First-principles data

| Formula | Space group | System | Functional | Remark | Result |
|---|---|---|---|---|---|
| NaSr$_2$LaS$_4$ | P2/m | neutral La-on-Sr antisite (site 2 of 2), 32-atom cell, from the pure elements | PBEsol+D3(BJ) | doubtful: it includes the strain energy of another functional's geometry | formation energy 0.05 eV |
| HfTa$_4$C$_2$N$_2$ | C2/m | - | r2SCAN meta-GGA | - | formation energy -0.97 eV per atom |
| FeIr$_4$ | C2/m | Zn-on-Fe substitution, 1 in 6 | optPBE-vdW | doubtful: it includes the strain energy of another functional's geometry | substitution energy 0.15 eV |
| EuZn$_2$Sn$_2$ | P4/nmm | (100)-oriented surface, 4.5 Å film | r2SCAN meta-GGA | - | work function 4.05 eV |
| Ga4SiO8 | C2/m | (001) surface, 15.1 Å film | HSE06 hybrid DFT | - | mean distance to the nearest neighbour 1.817 Å; distance between the film's outermost nuclei 14.39 Å; shortest distance between two atoms 1.725 Å |
| ZrPt6Ag | P4/mmm | - | BEEF-vdW | - | formation energy -0.53 eV per atom |
| Co$_4$Ga$_3$Ge | P4/mmm | - | r2SCAN meta-GGA | - | density of states within about 0.2 eV of the Fermi level 0.410 states/eV per atom; spin polarisation near the Fermi level 27.10 %; largest spin moment on one atom 0.777 μB |
| SrCa$_3$Zn | Cm | (010)-oriented surface, 6.2 Å film | HSE06 hybrid DFT | - | density of states within about 0.2 eV of the Fermi level 0.947 states/eV per atom |
| MnFeAu$_8$Zn$_6$ | I4/mmm | - | DFT (PBEsol) | - | volume 15.2 Å³ per atom |
| MgTiPt$_6$ | P4/mmm | neutral Mg vacancy, 32-atom cell | r2SCAN+SOC | - | density of states within about 0.4 eV of the Fermi level 0.653 states/eV per atom |
| SrRuGa | - | (101) film, about 8 Å thick (on the ordered crystal's own axes) | HISS | doubtful: this k-mesh is coarse for a metal | work function 3.50 eV |
| LaZn2Al2 | I4/mmm | neutral La interstitial, 25-atom cell | DFT (PBEsol) | - | largest shift of a host atom 1.667 Å |
| ZrSnTe$_4$ | P2/m | - | HSE06+D3(BJ) | doubtful: it includes the strain energy of another functional's geometry | formation energy -0.52 eV per atom |
| IrPt$_5$Pd$_4$Si$_5$ | C2 | far pair | OFR2 | doubtful: it includes the strain energy of another functional's geometry | interaction energy of the pair (negative for attraction) -0.158 eV |
| K$_2$SiAs$_2$ | Ibam | neutral H interstitial, 30-atom cell | r2SCAN meta-GGA | - | largest shift of a host atom 0.181 Å |
| Ba$_2$CuO$_4$ | I4/mmm | - | SevenNet-l3i5 (machine-learned potential) | - | formation energy -1.70 eV per atom |
| ScAuGa | P$\bar{6}$m2 | neutral Au-on-Ga antisite, 36-atom cell | r2SCAN meta-GGA | doubtful | density of states within about 0.4 eV of the Fermi level 0.420 states/eV per atom |
| Sc$_2$Ni$_3$Sn$_2$ | R3m | neutral Ni vacancy (11-fold site), 28-atom cell, from the pure elements | DFT-LDA | doubtful: it includes the strain energy of another functional's geometry | formation energy 0.77 eV |
| Hf3RhPd2Al3 | P-62m | (10-10) surface, 18.6 Å film | HSEsol | doubtful: it includes the strain energy of another functional's geometry | surface energy 2.26 J/m² |
| Rb2PdF5 | P4/mmm | neutral F vacancy (6-fold site), 32-atom cell, from the pure elements | DFT (PBEsol) | - | formation energy 2.47 eV |
| TiW$_2$AgAl$_5$ | Fmm2 | (010)-oriented surface, 13.5 Å film | MACE-MPA-0 (machine-learned potential) | - | surface energy 2.05 J/m² |
| ordered SnS$_{0.5}$Se$_{0.5}$ | R3m | Ga-on-Sn substitution (next to 3 S), 1 in 14 | PET-OMat-S (machine-learned potential) | doubtful: it includes the strain energy of another functional's geometry | substitution energy 0.23 eV |
| Rb$_2$LiCoCl$_6$ | P$\bar{3}$m1 | (11$\bar{2}$0)-oriented surface, 6.8 Å film | HSE06 hybrid DFT | - | theoretical band gap 3.63 eV |
| LaCuGa$_3$ | I4mm | (100)-oriented surface, 6.4 Å film | DFT-LDA | - | work function 4.11 eV |